Within HSE06, an Al vacancy near the interface of SiO2 on the polar faces of Al0.25Ga0.75N (3.1 Å into the Al0.25Ga0.75N from interface 1, the metal face, (0001), of Al0.25Ga0.75N against SiO2, at a site bonded to 4 N, Fermi level at the VBM of Al0.25Ga0.75N, against fcc Al) (remark: one site in one model; a broken-symmetry spin state; a hybrid's energy for a metal is a doubtful reference; not checked against measurements) is found to have a formation energy, charge state +1 of 8.24 eV.
CH2C(C)OH adsorbed on Ir(100) was studied in rev-vdW-DF2 (remark: this method missed its lab check), where its formation energy w.r.t. CH4(g) + H2O(g) + H2(g) equals 2.62 eV.
H interstitial in amorphous In-Mg-Zn-O (In:Mg:Zn = 3:1:2) (site-averaged, EF at the CBM, relative to ½H2) was studied in HISS (remark: a learned potential made the glass; not checked against measurements), where its formation energy of the defect in the +1 charge state equals -0.53 eV and its E_f (q = -1, hydride only at q = -1) equals 0.76 eV.
V_Mo in the near-interface region of amorphous SiO2 on a MoS2 monolayer (3.1 Å into the monolayer MoS2 from interface 2, at a site bonded to 6 S, Fermi level at the VBM of monolayer MoS2, against bcc Mo) was studied in r2SCAN+rVV10 (remark: one site in one model; includes a wider rearrangement of the stack; not converged with the cell's size; not checked against measurements), where its formation energy, charge state +1 equals 7.48 eV.
carbon substituting for hafnium near the interface of amorphous HfO2 on amorphous InGaZn4O7 (1.2 Å into the amorphous HfO2 from interface 1, at a site bonded to 5 O, Fermi level at the VBM of amorphous InGaZn4O7, against graphite and hcp Hf) was studied in HISS (remark: one site in one model; a hybrid's energy for a metal is a doubtful reference; not checked against measurements), where its formation energy, charge state 0 equals 7.15 eV.
hfac adsorbed on Al-terminated θ-CuAl2(001) precovered with 8.2 F per nm² (1.83 nm² cell, hfac: hexafluoroacetylacetonate) was studied in RPBE//rev-vdW-DF2 (remark: the same calculation in rev-vdW-DF2 missed its lab check on clean surfaces; the surface itself rearranges; the layer rearranges into a lower form than its reference; an adsorbed state may be short-lived; may include a further rebuilding of the surface), where its ΔE_form (ref. H2O(g), CH4(g), HF(g), H2(g)) equals 10.32 eV and its adsorption energy penalty vs. the clean surface (positive = weaker binding) equals 0.93 eV.
(O2)_i in a-GaZnO (Ga:Zn = 1:2) (at a site beside a void where it rests at charge 0 as a triplet O2 molecule, O–Zn bonds of 2.46 Å and 2.36 Å, Fermi level at the conduction band minimum, against O2 gas) was studied in DD-PBE0 (remark: a learned potential made the glass; not checked against measurements, and a related check on crystals missed; without dispersion; one site in one model), where its formation energy of the defect in the 0 charge state equals 0.81 eV, its formation energy of the defect in the -1 charge state equals -0.91 eV and its formation energy of the defect in the -2 charge state equals -2.08 eV.
Within HISS, an H interstitial defect near the SiO2–GaN(1-100) interface (5.3 Å into the GaN from interface 1, bonded to 1 N at charge +1, bonded to 3 Ga at charge -1, Fermi level at the VBM of GaN, against H2 molecules) (remark: one site in one model; its depth differs with its charge; not checked against measurements) is found to have a formation energy, charge state +1 of -1.05 eV.
Within r²SCAN, a C vacancy near the interface of SiO2 on the polar faces of 4H-SiC (model 3) (3.2 Å into the 4H-SiC from interface 2, the C face, (000-1), of 4H-SiC against SiO2, at a site bonded to 4 Si, Fermi level at the VBM of 4H-SiC, against graphite) (remark: one site in one model; not checked against measurements) is found to have a formation energy, charge state +2 of 2.54 eV.
Hf(CH3)Cp2 adsorbed on Hf/N-terminated HfN(100) was studied in RPBE//rev-vdW-DF2 (remark: the same calculation in rev-vdW-DF2 missed its lab check), where its reaction energy of formation from solid hafnium, gaseous CH4 and gaseous H2 equals 12.77 eV.
Rh(C2H4)(acac)(ads) on Rh(100) (acac: acetylacetonate) was studied in optB88-vdW//rev-vdW-DF2 (remark: the same calculation in rev-vdW-DF2 missed its lab check), where its formation energy taking Rh(s), CH4(g), H2O(g) and H2(g) as the reference states equals 5.03 eV.
Within HSE06, aluminum substituting for zinc near the interface of amorphous Al2O3 on amorphous InGaZn4O7 (6.9 Å into the amorphous InGaZn4O7 from interface 2, at a site bonded to 4 O, Fermi level at the VBM of amorphous InGaZn4O7, against fcc Al and hcp Zn) (remark: one site in one model; a hybrid's energy for a metal is a doubtful reference; not checked against measurements) is found to have a formation energy, charge state +1 of -6.09 eV.